First-principles data

optB88-vdW//r²SCAN+rVV10 gives an inhibitor layer of CF3C2H4SH (bound by CF3C2H4SH + OH* → C3H4SF3* + H2O) on amorphous HfO₂ surface bearing 6.7 OH groups per nm² (1.19 nm² cell) (remark: r2SCAN+rVV10 missed its lab check on layers' densities and losses; one patch of a glass that a learned potential made) a mean reaction energy of the molecules added between 0 and 0.8 per nm² of -0.23 eV.
rev-vdW-DF2//r²SCAN+rVV10 gives the reaction Ru(tmm)(CO)3 → Ru(tmm)(CO)2* + CO* (Ru(tmm)(CO)3 = tricarbonyl(trimethylenemethane)ruthenium) on Mo(110) with a (2×1) array of threefold-coordinated O adatoms at a coverage of 0.5 ML (1.12 nm² cell) (remark: r2SCAN+rVV10 missed its lab check on barriers; a lower, reacted state exists) an activation energy from the adsorbed state of 0.47 eV.
transition-state theory on rev-vdW-DF2//r²SCAN+rVV10 predicts that the reaction [C6H6N]* + Mo(CO)6 → [C6H6N]Mo(CO)5* + CO at a full inhibitor layer of aniline (bound by aniline → C6H6N* + ½ H2; 4.5 per nm²), less one molecule per cell, on clean TiN(100) (1.78 nm² cell, gas at 10 Pa) (remark: not checked against measurements; its electronic state is in doubt; with estimated vibrations) has a log10(r_net / s⁻¹) per site at 150 °C, competing reactions neglected of -17.3, a log10(r_net / s⁻¹) per site at 250 °C, competing reactions neglected of -14.5 and a log10(r_net / s⁻¹) per site at 350 °C, competing reactions neglected of -12.6.
rev-vdW-DF2//r²SCAN+rVV10 gives the reaction MoCl5 → MoCl4* + Cl* at a full inhibitor layer of butanal (bound by butanal → C4H7O* + ½ H2; 4.0 per nm²), less one molecule per cell, on bare W(110) (1.48 nm² cell) (remark: not checked against measurements; other bonds change too; the inhibitors move aside, over an unknown barrier) an energy of the transition state with respect to the separated reactants of -3.27 eV, an activation energy from the adsorbed state of 0.79 eV, a shift of the transition-state energy by the inhibitor, inhibited less uninhibited surface, each at its best site of 2.87 eV and a ΔE_rxn (separated reactants → adsorbed products) of -3.22 eV.
ωB97M-V//r²SCAN+rVV10 predicts that the reaction Ru(PhEt)(Et-chd) → Ru(PhEt)* + Et-chd (Ru(PhEt)(Et-chd) = (1-ethyl-1,4-cyclohexadiene)(ethylbenzene)ruthenium) on amorphous SiO₂ with Si-bound CH₃ groups at an areal density of 4.1 nm⁻² (1.45 nm² cell) (remark: not checked against measurements; may include the release of crowding strain; one patch of a glass that a learned potential made; the slab may have a lower form) has a ΔE_rxn (separated reactants → separated products) of 2.14 eV.
transition-state theory on optB88-vdW//r²SCAN+rVV10 predicts that the reaction Ru(tmm)(CO)3 → Ru(tmm)(CO)3* (between the inhibitors; Ru(tmm)(CO)3 = tricarbonyl(trimethylenemethane)ruthenium) at a full inhibitor layer of FC6H4NH2 (bound by FC6H4NH2 → C6H5NF* + ½ H2; 2.5 per nm²), less one molecule per cell, on bare Ru(0001) (1.57 nm² cell, gas at 10 Pa) (remark: not checked against measurements; from a constrained structure, not a true saddle; the top may be a constrained point on the way into the layer; with estimated vibrations) has a log10(r_net / s⁻¹) per site at 150 °C, competing reactions neglected of -2.0, a log10(r_net / s⁻¹) per site at 250 °C, competing reactions neglected of -2.0 and a log10(r_net / s⁻¹) per site at 350 °C, competing reactions neglected of -2.1.
r²SCAN+rVV10 gives the reaction RuCpEt(CO)2 → Ru(C5H5)Et(CO)* + CO* (RuCpEt(CO)2 = dicarbonyl(cyclopentadienyl)(ethyl)ruthenium) at a full inhibitor layer of aniline (bound by aniline → C6H6N* + ½ H2; 5.4 per nm²) on bare Cu(111) (1.48 nm² cell) (remark: not checked against measurements; a structure isn't fully relaxed; a surface atom is drawn up, over an unknown barrier; from a constrained structure, not a true saddle; its electronic state is in doubt) an energy of the transition state with respect to the separated reactants of 2.62 eV, an activation energy from the adsorbed state of 3.10 eV and a shift of the transition-state energy by the inhibitor, inhibited less uninhibited surface, each at its best site of 3.34 eV.
HSE06-D3(BJ)//r²SCAN+rVV10 gives the reaction SiMe2(NMe2)2 → SiMe2(NMe2)* + NMe2* (SiMe2(NMe2)2 = bis(dimethylamino)dimethylsilane) on w-CoO(0001) with a bridging OH density of 5.7 × 10¹⁴ cm⁻² (Co native oxide model) (1.40 nm² cell) (remark: r2SCAN+rVV10 missed its lab check on barriers; includes a rearrangement of the surface) an activation energy from the adsorbed state of 0.82 eV.
transition-state theory on HSE06-D3(BJ)//r²SCAN+rVV10 predicts that the reaction [C2H5O]* + Mo(NtBu)2(NMe2)2 → NMe2* + [C2H5O]Mo(NtBu)2(NMe2) (Mo(NtBu)2(NMe2)2 = bis(tert-butylimido)bis(dimethylamido)molybdenum) at a full inhibitor layer of ethanol (bound by EtOH + OH* → C2H5O* + H2O; 5.4 per nm²), less one molecule per cell, on amorphous Al₂O₃ surface bearing 7.2 OH groups per nm² (1.11 nm² cell, gas at 10 Pa) (remark: not checked against measurements; from a constrained structure, not a true saddle; one patch of a glass that a learned potential made; the constraint may raise the top; the slab has a lower form; with estimated vibrations) has a base-10 logarithm of the reactive sticking coefficient, 250 °C of -19.5.